DFT results

At the r²SCAN with half a core hole level, an O atom (neighbours Ga at 1.86 Å (which has 4 O), In at 2.03 Å (4 O), Zn at 2.07 Å (4 O); 2.88 Å from the defect) at an O vacancy (charge +2; the missing O was bonded to 4 In; nearest metals In at 2.2 Å, In at 2.5 Å, In at 2.6 Å, In at 2.7 Å and In at 3.1 Å) in amorphous In-Ga-Zn oxide (In:Ga:Zn = 3:1:1) (1 eV broadening, energy scale calibrated to ZnO's measured peak) (remark: not checked against measurements; a learned potential made the glass) shows a peak cross-section of the O K-edge absorption (1st of 3 peaks) of 1.34 Mb, a peak cross-section of the O K-edge absorption (2nd of 3 peaks) of 0.71 Mb and a peak cross-section of the O K-edge absorption (3rd of 3 peaks) of 0.62 Mb. At the PBEsol on HSE06 geometries level, a Mn dopant on a B site (Mn_B) in cubic BN (charge +1, spin 1/2, about D2d symmetry, nucleus: B with 4 N at 1.56 Å, 5.12 Å from the atom with the most spin, mean of 4 alike) (remark: not a gapped ground state in this method) shows an isotropic ¹¹B hyperfine coupling a of 0.45 MHz, an axial ¹¹B hyperfine coupling b (A∥ = a + 2b) of 0.19 MHz, a quadrupole coupling eQVzz/h of ¹¹B of -0.08 MHz and a net spin on the atom (in its Voronoi cell) of 0.001 electrons. According to RPBE, Pt diffusion along the coincidence-site-lattice interface between Cu(111) and N-terminated WC-structured TaN(0001) (matched at 4:3 surface cells, rotated by 30°, TaN strained by -0.6% and -0.6%) (remark: the same calculation in r2SCAN missed its lab check; an idealized interface) has an activation energy including any defect formation (along [-101]) of 1.45 eV, an activation energy including any defect formation (along [1-21]) of 1.45 eV, an activation energy in the easiest direction minus the bulk's of -0.60 eV and an activation energy in the easiest direction minus the bulk's, plus the segregation energy of -0.63 eV. At the GGA-PBEsol level, diffusion of the pair of substitutional Ti and a vacancy on Al sites along the Σ11 (113)[1-10] symmetric tilt grain boundary in L12 Al3Sc (remark: not checked against measurements; not relaxed in its magnetic state) shows a segregation energy from the same defect in bulk Al3Sc (negative if bound) of -0.28 eV. According to rev-vdW-DF2, a bilayer of ZrSSe (Se-Zr-S from the bottom) on PtSe2 in AbC AbC stacking (sites lettered from the bottom, anions in capitals, strained to a common lattice) (remark: not checked against measurements; sensitive to the choice of valence shells) has an interlayer spacing between the facing atomic planes of 2.858 Å. At the r²SCAN molecular dynamics level, the recoil ejection of HfF from the surface of hydroxylated monoclinic HfO2(001), with 7.6 bridging OH per nm², then modified (added HF: 0.9 per nm²) (kick along the outward normal to the group HfF as a whole, which has 6 Hf-O bonds to the surface and whose Hf lies 1.90 Å below the highest atom, 1.06 nm² cell at 0 K, one trajectory after a recoil of 18.02 eV, the departing fragment being the kicked atoms with any ligands that hung on them, less any that have broken away) (remark: may be off, as the trajectory didn't conserve energy well) shows a kinetic energy of the departing fragment along the normal (at 115.82 fs) of 4.64 eV, a kinetic energy of the departing fragment along the normal (at 140.09 fs) of 4.67 eV, a kinetic energy of the departing fragment along the normal (at 163.88 fs) of 4.00 eV, a kinetic energy of the departing fragment along the normal (at 188.2 fs) of 4.01 eV, a kinetic energy of the departing fragment along the normal (at 215.06 fs) of 3.34 eV and a kinetic energy of the departing fragment along the normal (at 243.98 fs) of 2.76 eV. At the r²SCAN level, a Ga atom (bonded to 5 O; 3.72 Å from the defect) at an O vacancy holding one H (charge +1; as H on metal; the missing O was bonded to 1 In, 1 Ga and 1 Zn; nearest metals Ga at 1.9 Å, In at 2.2 Å, Zn at 2.2 Å, Ga at 3.4 Å and Ga at 3.6 Å) in a-InGaZnO (In:Ga:Zn = 1:4:1) (remark: such values missed their lab check; a learned potential made the glass) shows a quadrupole coupling C_Q of ⁷¹Ga of -7.8 MHz and a field-gradient asymmetry η of 0.44. At the rev-vdW-DF2 level, CH3CH(CH3)OH adsorbed on the Ru(0001) surface precovered with 2.0 × 10^14 CH2CHCHCH2/cm² (1.02 nm² cell) (remark: this method missed its lab check on clean surfaces) shows an adsorption energy (negative if bound) of -0.72 eV and a change in adsorption energy from the clean surface (positive if weaker) of 0.20 eV. At the ωB97M-V//ωB97X-D3(BJ) level, the YCl3···CH3OH precursor complex on the gas-phase protolysis pathway to Y(CH3O)Cl2 + HCl (singlet) (remark: not checked against measurements) shows an enthalpy at 298 K relative to the separated reactants of -130.3 kJ/mol. At the r²SCAN level, (100) cleavage with Ta replacing Mo atoms at the fracture plane in cubic Mo [Im-3m] (2.52 Ta per nm² or 1 per 4 primitive cells of the plane, neutral cell, cut between atomic planes 1.58 Å apart) (remark: may be of another magnetic state; r2SCAN probably overstates the clean faces' magnetism) shows a rigid separation energy (at a rigid opening of 0.25 Å) of 0.438 J/m², a rigid separation energy (at a rigid opening of 0.45 Å) of 1.185 J/m², a rigid separation energy (at a rigid opening of 0.61 Å) of 1.870 J/m², a rigid separation energy (at a rigid opening of 0.65 Å) of 2.043 J/m², a rigid separation energy (at a rigid opening of 0.9 Å) of 3.099 J/m² and a rigid separation energy (at a rigid opening of 1.4 Å) of 4.830 J/m². At the PBEsol ΔSCF on r²SCAN geometries level, Hf on Al's site next to Mg on Al's site in rhombohedral LaAlO3 [R-3c] (charge 0, atom: Hf with 6 O at 1.98 to 2.03 Å, part of the defect) (remark: such values missed their lab check, which had only other elements; the frozen core may make Hf's shifts 10 to 20% too large) shows a core-level Hf 4f binding-energy shift (relative to Hf on Al's site at charge +1) of -0.21 eV. At the r²SCAN level, an O atom (bonded to 2 In, 1 Ga and 1 Zn; to 3 In and 1 Ga without the defect; 1.87 Å from the defect) at an O vacancy (charge 0; the missing O was bonded to 2 In, 1 Ga and 1 Zn; nearest metals Ga at 2.2 Å, Zn at 2.2 Å, In at 2.3 Å, In at 2.6 Å and In at 3.0 Å) in amorphous In-Ga-Zn oxide (In:Ga:Zn = 2:1:1) (remark: such values missed their lab check; a learned potential made the glass; includes a lasting rearrangement of the glass) shows a quadrupole coupling C_Q of ¹⁷O of 2.83 MHz and a field-gradient asymmetry η of 0.84.